B at the Σ9 (114)[1-10] symmetric tilt grain boundary in fcc Ir, interstitial, 3.19 solute atoms per nm²
functional: LAK + Landauer transport
remark: the same calculation in r2SCAN missed its lab check on pure metals' clean boundaries; a lower structure may exist; may not be converged
Δγ_GB (specific resistance change from the clean GB): -0.018 fΩ m²
specific resistance: 0.552 fΩ m²
mean electron reflectivity: 52.7 %
G/A (Landauer): 0.9546 ×10¹⁵ S/m²

Mo in fcc Rh (at the Σ3 (112)[1-10] STGB), substitutional at Rh site, 2.83 solute atoms/nm²
functional: r²SCAN + Landauer transport
remark: this method missed its lab check on pure metals' clean boundaries; the solute hardly binds there; the solute's site lies off the boundary plane; may not be converged
Δγ_GB (specific resistance change from the clean GB): 0.074 fΩ m²
specific resistance: 0.441 fΩ m²
mean electron reflectivity: 50.5 %
G/A (Landauer): 1.144 ×10¹⁵ S/m²